Calculated properties

* SnAu2Sb in P4/mmm: r²SCAN formation energy -0.06 eV/atom